CdCl₂ in R3̄m, #166
functional: GLLB-SC
effective mass of electrons: 0.43 mₑ

Pt₂RhMg₃ in P3̄m1, #164
functional: HSE
electronic DOS in a window of about ±0.4 eV centered on the Fermi energy: 0.175 states/eV per atom

ZnCu₂I₄ in I4̄2m, #121, neutral I monovacancy, cell size N_atoms = 35
functional: PBEsol+SOC
net μ_spin per cell: 0.993 Bohr magnetons
largest local spin magnetic moment μ_spin: 0.251 Bohr magnetons
magnitude of the largest atomic orbital magnetic moment: 0.005 Bohr magnetons

Mg3Bi2, (0001) film, about 14 Å thick
functional: HSE
IP: 5.37 eV